gas-phase dissociative electron attachment e⁻ + PtMe3 → PtMe2⁻ + CH3 | r2SCAN-D4//ωB97X-D3(BJ) (remark: not checked against measurements) | reaction threshold energy from thermochemistry at 0 K: 0.43 eV
CaTiO3 perovskite (2 Sc_Ti + 1 O vacancy per 8 f.u.), lowest-energy config. found, stress σ = 0, s.g. P1 | r2SCAN+rVV10 (remark: not checked against measurements) | maximum atomic displacement of O relative to its ideal position: 0.80 Å
isolated neutral Rb–Mo atom pair, lowest-lying state found, central collision (b = 0), energy in the centre-of-mass frame | scalar-relativistic Hartree-Fock (remark: not checked against measurements) | distance of closest approach r_0 at E = 1 eV: 2.761 Å | distance of closest approach r_0 at E = 3 eV: 2.299 Å | distance of closest approach r_0 at E = 10 eV: 1.848 Å | distance of closest approach r_0 at E = 30 eV: 1.511 Å | distance of closest approach r_0 at E = 100 eV: 1.180 Å | distance of closest approach r_0 at E = 300 eV: 0.912 Å
polar orthorhombic (Pca21) ZrO2 with 12.5% Si on the cation sites, the dopants filling adjacent cation planes in turn, normal to the a axis, unstrained Zr28Si4O64 supercell | PBEsol (remark: not checked against measurements) | average ion-clamped dielectric constant ε_∞: 5.35